First-principles data

Compound & Symmetry & Case & Functional & Remark & Result \\
\hline
tetragonal Ti$_{8}$N$_{4}$O & P-4m2 & neutral titanium monovacancy (V$_{\mathrm{Ti}}$) (next to 3 N and 1 O), 26-atom cell & HSE06 & doubtful: the average over energy may be far from the value at the Fermi level itself, and can even change the other way & N(E) within ~0.4 eV of E$_{F}$ 0.390 states/eV per atom \\
(100) tetragonal HfTi$_{2}$Ge$_{2}$ surface & P4/mbm & 10.4 Å film & r2SCAN+SOC & - & vacuum work function 3.97 eV \\
monoclinic Ti$_{4}$Si$_{3}$Ge & P2/m & - & SCAN & doubtful: it includes the strain energy of another functional's geometry & formation enthalpy -0.53 eV atom⁻¹ \\
orthorhombic CsMgAgS$_{2}$ & Cmme & - & PBEsol & - & onset energy of strong light absorption (abs. coeff. 10/μm) 3.275 eV; reflectance R at λ = 589 nm 18.46 %; n at 589 nm 2.506; extinction coefficient at 589 nm 0.002; n at 193 nm 1.736; extinction coefficient at 193 nm 1.321 \\
TiNb2Ga3 & P2/m & - & HSE06 & - & volume 16.0 Å3/atom \\
orthorhombic SnAl$_{4}$O$_{7}$ & Pmn2$_{1}$ & selenium substituting for oxygen (Se$_{\mathrm{O}}$) (site 4 of 4), 1 in 28 & AM05 & doubtful: it includes the strain energy of another functional's geometry & substitution energy E$_{sub}$ 4.62 eV \\
tetragonal Ca$_{3}$MgIn$_{4}$ & P4/mmm & - & r2SCAN & - & volume 26.8 Å3/atom \\
trigonal Co$_{2}$Ga$_{2}$Ge & P-3m1 & silicon substituting for gallium (Si$_{\mathrm{Ga}}$), 1 in 12 & PBEsol & - & N(E) within ~0.4 eV of E$_{F}$ 0.594 states/eV per atom \\
(100) tetragonal Au$_{5}$Ag$_{4}$ surface & I4/mmm & 4.3 Å film & r2SCAN+D4 & doubtful & N(E) within ~0.2 eV of E$_{F}$ 0.218 states/eV per atom \\
Ni2GaSi & P4/mmm & - & r2SCAN & - & volume 11.4 Å3/atom \\
(110) tetragonal Pd$_{2}$AuCu$_{3}$ surface & P4/mmm & 6.4 Å film & r2SCAN & - & avg. NN distance r$_{NN}$ 2.572 Å; slab thickness between the outermost nuclei 4.349 Å; shortest interatomic distance 2.537 Å \\
(100) tetragonal Sc$_{3}$SiN surface & P4/mbm & 12.1 Å film & BEEF-vdW & - & N(E) within ~0.2 eV of E$_{F}$ 0.969 states/eV per atom \\
AlInGaTe3 & C2/m & - & AM05 & doubtful: it includes the strain energy of another functional's geometry & formation enthalpy -0.22 eV atom⁻¹ \\
monoclinic Li$_{5}$NbO$_{5}$ & C2/c & neutral oxygen monovacancy (V$_{\mathrm{O}}$) (site 2 of 3), 44-atom cell & HSE06 & - & calculated maximum gap around the Fermi energy 3.129 eV; calculated ε(lowest unoccupied) − ε(highest occupied) 2.229 eV \\
(110) cubic MoMnFeAl surface & F-43m & 4.1 Å film & rMS-RPBEl & doubtful & calculated electronic band gap 0.00 eV \\
cubic Sr$_{3}$MgP & Pm-3m & selenium substituting for phosphorus (Se$_{\mathrm{P}}$), 1 in 8 & r2SCAN & doubtful & substitution energy E$_{sub}$ -1.30 eV \\